Simulation summary

gaseous C2H⁻, singlet, anion of: ethynyl radical
functional: ωB97X-D3(BJ)
R_C–C: 1.238 Å
length of the C–H bond: 1.071 Å
C-C-H angle: 180 degrees

Mo in Im-3m, C-C pair (interstitial C), 108-site supercell
functional: r²SCAN
pair separation r(C–C) for the most stable structure identified: 2.86 Å